r2SCAN meta-GGA run on Zn2RuCa2 (space group Immm) finished: width of hyperbolic range = 0.45 eV, mean interband ε2 from 800 to 2500 nm = 20